When triclinic Ca7Sc2O10 (space group No. 2) (ion: Ca, by: vacancy, directions: 1) is calculated with a learned potential (on structures that it relaxed and DFT didn't), the Ca vacancy migration barrier along the lowest-energy path (machine-learning potential) is 1.13 eV.